When CdTe(110) on AlInAs2(112) [zincblende (110)] is calculated with r2SCAN+rVV10, the work of separation per unit area is 0.46 J/m^2, the d_min (film–substrate) is 2.62 Å and the interfacial dipole shift is -0.08 eV.